Simulation summary

| compound | space group | system | method | remark | result |
|---|---|---|---|---|---|
| HfSn3O8 | I-42m | pressurized to 10 GPa | DFT-r2SCAN | - | lattice constant a 4.982 Å; lattice constant c 10.44 Å; density 8.491 g/cm³; mean distance to the nearest neighbour 2.003 Å; shortest distance from Sn to its first shell of neighbours 1.965 Å; longest distance from Sn to its first shell of neighbours 2.023 Å |
| W2Mo2S7Se | P3m1 | - | GFN1-xTB (tight binding) | doubtful: it relaxed to a cell whose proportions differ from the given one's by over 8% | bulk modulus 58 GPa |
| WTi3O8 | C222 | -3% biaxial strain in the (010) plane | DFT-PBEsol | doubtful: the average over energy may be far from the value at the Fermi level itself, and can even change the other way | density of states within about 0.4 eV of the Fermi level 0.513 states/eV per atom; spin polarisation near the Fermi level 44.74 % |
| Ti4Cu5Ni | P4/mmm | on the lattice of Ti4Co5Ni | DFT-PBE | - | mean distance to the nearest neighbour 2.534 Å; mean distance from the Cu site to its first shell of neighbours 2.694 Å |
| Sn2GeC | Pm | - | LAK | doubtful: it includes the strain energy of another functional's geometry | formation energy 0.69 eV per atom |
| HfZrTiN3 | P3m1 | - | DFT-r2SCAN | - | density of states within about 0.4 eV of the Fermi level 0.325 states/eV per atom |
| CuAlCr4S8 | F-43m | +0.75% (001) biaxial strain | DFT-PBE | - | density 3.697 g/cm³; mean distance to the nearest neighbour 2.326 Å; shortest distance from S to its first shell of neighbours 2.303 Å; longest distance from S to its first shell of neighbours 2.464 Å; strain normal to the (001) plane -0.715 % |
| AuAlI4 | R-3m | pressurized to 2 GPa | PBE+D3(BJ) | - | change in volume -6.119 % |